1. hexagonal PtMgLi (space group P6<sub>3</sub>/mmc): a learned potential, on a structure that the potential relaxed and DFT didn't equilibrium volume V<sub>0</sub> from ML force field relaxation only (no DFT relaxation) 15.69 Å3/atom, ΔE<sub>f</sub> with both energy and relaxation from an ML potential instead of DFT -0.504 eV per atom, MLIP energy above competing phases (MLIP-relaxed structure, no DFT relaxation) 91 meV/atom